DFT results

| crystal | symmetry | system | expt. | functional | result |
|---|---|---|---|---|---|
| MgY2HfO6 | R-3 | - | - | r2SCAN-L | calculated VBM–CBM gap 4.78 eV |
| B2 TiRu | Pm-3m, #221 | uniaxial strain ε = -4.5% along [111] | unstrained TiRu (B2, Pm-3m): band gap 0 eV (a metal, no gap) | LDA | calculated VBM–CBM gap 0.00 eV |
| orthorhombic ruthenium iridium oxide RuIrO4 | Cmmm, #65 | - | - | CHGNet 0.3.0 (machine-learned potential) | cell volume per atom 10.9 A^3/atom |
| half-Heusler ScPdSb | F-43m, #216 | ε_biax = +1.5% in the (001) plane, all other strains zero | - | PET-OMat-S (machine-learned potential) | strain energy E_s 6.550 meV/atom; direction-averaged in-plane stress σ_ip (positive for tension) 3.030 GPa |
| monoclinic hafnium titanium sulfide HfTiS4 | P2/m, #10 | - | - | rVV10 | calculated VBM–CBM gap 0.31 eV |
| delafossite PdCoO2 | R-3m | -0.8% biaxial strain in the (10-10) plane | - | PBEsol | lowest optical phonon frequency at Γ (imaginary shown as negative) 162.3 cm⁻¹ |
| rhombohedral cesium potassium silver antimonide Cs3K2AgSb2 | R-3m, #166 | -1.5% (0001) biaxial strain | - | PBEsol | calculated lowest direct bandgap 1.547 eV |
| Na2GeBr2Cl2 | Cmmm | +3% uniaxial strain along [010] | - | HSE06 | calculated lowest direct bandgap 3.870 eV |
| tetragonal TiMoRu3Co3 intermetallic | P-4m2, #115 | - | - | r2SCAN-L | mean density of states in a window of roughly ±0.2 eV centred on E_F 1.076 states/eV per atom |
| tetragonal copper chromium sulfide Cu2CrS4 | P-42m, #111 | - | - | BEEF-vdW | E_form -0.43 eV/atom |
| trigonal BaPtSeO6 | P312, #149 | - | - | r2SCAN+D3(BJ) | cell volume per atom 14.3 A^3/atom |
| hexagonal Ti2AgNiAl2 intermetallic | P-6m2, #187 | - | - | r2SCAN | calculated VBM–CBM gap 0.00 eV |